DFT results

Ga5NP3As [Imm2] | hybrid DFT (HSE06) | electron band mass 0.14 m₀
NaLiCuPS4 [I-4] | DFT (PBEsol) | electron band mass 1.33 m₀
ScInCdSe3 [Cmcm] | hybrid DFT (HSE06) (remark: doubtful: this method may have relaxed the cell to another structure than the given one) | electron band mass 0.71 m₀
ZrPt2S5Se [Cm] | hybrid DFT (HSE06) (remark: doubtful) | electron band mass 0.69 m₀